Calculated properties

TlBa2TeO6 (No. 225); r2SCAN; least plasma energy over polarisations: 3.13 eV; share of sunlight that a flat surface absorbs: 69 %; transmittance of daylight through a film 200 nm thick: 6 %